With DD-PBE0 on HSE06 geometries, we obtain for F on O's site next to Zr on Hf's site in monoclinic HfO2 in P21/c (charge 0, spin 1/2, on the O site with 3 Hf at a mean 2.08 Å, about C1 symmetry, nucleus: Hf with 7 O at 2.03 to 2.25 Å, 3.37 Å from the atom with the most spin) a ∫(ρ↑ − ρ↓) dV over the atom's Voronoi cell of 0.025 electrons.

Calculations on a Hg_Si center in zinc blende SiGe (an ordered alloy, charge -1, spin 1/2, about Cs symmetry, nucleus: Ge with 4 Si at 2.39 to 2.40 Å, 3.82 Å from the atom with the most spin) with HSE06 (remark: sensitive to the k-mesh) yield a ∫(ρ↑ − ρ↓) dV over the atom's Voronoi cell of 0.029 electrons, a s-orbital spin population in the atom's PAW sphere of 0.002 electrons, a local p-channel spin population (PAW-sphere projection) of 0.017 electrons and an atomic d spin population ρd (PAW sphere) of 0.001 electrons.

Calculations on a Cr_Ga center in cubic gallium phosphide (charge -2, spin 5/2, about Td symmetry, nucleus: P with 3 Ga at 2.31 Å and 1 Cr at 2.40 Å, 2.4 Å from the atom with the most spin, mean of 4 alike) with DD-PBE0 on HSE06 geometries yield a ∫(ρ↑ − ρ↓) dV over the atom's Voronoi cell of 0.049 electrons.

With HSE06, we obtain for a Bi_Ge-C_Ge pair in diamond-cubic germanium (at the measured lattice, charge 0, spin 1/2, about C3v symmetry, nucleus: Ge with 4 Ge at 2.43 to 2.45 Å, 6.61 Å from the atom with the most spin, mean of 3 alike) a ∫(ρ↑ − ρ↓) dV over the atom's Voronoi cell of 0.017 electrons, a s-orbital spin population in the atom's PAW sphere of 0.001 electrons, a local p-channel spin population (PAW-sphere projection) of 0.004 electrons and an atomic d spin population ρd (PAW sphere) of 0.002 electrons.

Calculations on Ta on Al's site in alpha-Al2O3 in R-3c (charge +1, spin 1/2, about C1 symmetry, nucleus: Ta with 6 O at 1.91 to 2.09 Å, part of the defect and with the most spin) with DD-PBE0 on HSE06 geometries yield a ∫(ρ↑ − ρ↓) dV over the atom's Voronoi cell of 0.725 electrons.

Calculations on a Mn_Hf center in zircon-type hafnium silicate (charge +1, spin 2, about Cs symmetry, nucleus: Si with 4 O at 1.57 to 1.66 Å, 3.52 Å from the atom with the most spin) with HSE06 (remark: the ground state is unsure) yield a ∫(ρ↑ − ρ↓) dV over the atom's Voronoi cell of -0.015 electrons, a s-orbital spin population in the atom's PAW sphere of -0.004 electrons, a local p-channel spin population (PAW-sphere projection) of -0.010 electrons and an atomic d spin population ρd (PAW sphere) of -0.005 electrons.

With PBEsol on HSE06 geometries, we obtain for F on C's site next to vanadium (V, which isn't a vacancy) on Si's site in 4H-SiC in P63mc (4H polytype, charge 0, spin 1, on the hexagonal site of Si and the quasi-cubic site of C, about Cs symmetry, nucleus: F with 1 Si at 1.65 Å and 1 V at 1.95 Å, part of the defect, 1.95 Å from the atom with the most spin) a ∫(ρ↑ − ρ↓) dV over the atom's Voronoi cell of 0.059 electrons.

With HSE06, we obtain for an Y_Hf-Y_Zr pair in HfZrO₄ (HZO) in Pc (polar orthorhombic phase, Hf and Zr in alternate (001) planes, charge -1, spin 1/2, about C1 symmetry, nucleus: Hf with 7 O at 2.05 to 2.21 Å, 2.16 Å from the atom with the most spin) (remark: this charge is never the stable one) a ∫(ρ↑ − ρ↓) dV over the atom's Voronoi cell of -0.018 electrons, a s-orbital spin population in the atom's PAW sphere of -0.001 electrons, a local p-channel spin population (PAW-sphere projection) of -0.001 electrons and an atomic d spin population ρd (PAW sphere) of -0.018 electrons.

With PBEsol on HSE06 geometries, we obtain for a F_O-Sc_Zr pair in monoclinic zirconia in P2₁/c (charge +1, spin 1/2, on the O site with 3 Zr at a mean 2.09 Å, about C1 symmetry, nucleus: F with 2 Zr at 2.18 to 2.29 Å and 1 Sc at 2.19 Å, part of the defect, 2.79 Å from the atom with the most spin) a ∫(ρ↑ − ρ↓) dV over the atom's Voronoi cell of 0.007 electrons.

With r²SCAN on HSE06 geometries, we obtain for Ga on Si's site next to interstitial Cr in diamond cubic Si in Fd-3m (charge +1, spin 2, about Cs symmetry, nucleus: Si with 4 Si at 2.33 to 2.36 Å, 4.85 Å from the atom with the most spin, mean of 2 alike) a ∫(ρ↑ − ρ↓) dV over the atom's Voronoi cell of 0.011 electrons.

With r²SCAN on HSE06 geometries, we obtain for a Nb_Sn-Zn_Sn pair in cassiterite (tin dioxide) (charge 0, spin 1/2, about Cs symmetry, nucleus: Sn with 6 O at 2.01 to 2.14 Å, 2.14 Å from the atom with the most spin) a ∫(ρ↑ − ρ↓) dV over the atom's Voronoi cell of -0.007 electrons.

Calculations on Al on Y's site next to interstitial H in cubic Y2O3 in Ia-3 (charge 0, spin 1/2, on the Y site with 6 O at a mean 2.28 Å, about C1 symmetry, nucleus: Y with 6 O at 2.20 to 2.46 Å, 3.97 Å from the atom with the most spin) with r²SCAN on HSE06 geometries (remark: this charge is never the stable one) yield a ∫(ρ↑ − ρ↓) dV over the atom's Voronoi cell of 0.011 electrons.

With HSE06, we obtain for an Auᵢ center in wurtzite gallium nitride in P6₃mc (charge 0, spin 1/2, about C1 symmetry, nucleus: Au with 2 N at 1.99 to 2.04 Å and 5 Ga at 2.29 to 2.69 Å, part of the defect, 2.29 Å from the atom with the most spin) a ∫(ρ↑ − ρ↓) dV over the atom's Voronoi cell of 0.011 electrons, a s-orbital spin population in the atom's PAW sphere of 0.001 electrons, a local p-channel spin population (PAW-sphere projection) of -0.002 electrons and an atomic d spin population ρd (PAW sphere) of 0.007 electrons.

With r²SCAN on HSE06 geometries, we obtain for a Na_C center in cubic diamond (carbon) (charge -2, spin 1/2, about C3v symmetry, nucleus: C with 4 C at 1.47 to 1.56 Å and 1 Na at 2.46 Å, 1.47 Å from the atom with the most spin, mean of 3 alike) a ∫(ρ↑ − ρ↓) dV over the atom's Voronoi cell of -0.008 electrons.